{"compound": "NaLiBeGeSe4", "space_group": "I-4, no. 82", "method": "MACE-MPA-0+D3(BJ) (machine-learned potential)", "remark": "doubtful: the cell and its end members may not have kept one structure", "mixing energy relative to Na2BeGeSe4 and Li2BeGeSe4 in the I-4 structure [meV/atom]": 11.56}